Calculated properties

With DFT-r2SCAN, we obtain for neutral Vac_{Ag} in tetragonal Ag2HgSiSe4 (I-42m) (Ag-rich) a formation energy E_f of 0.4 eV.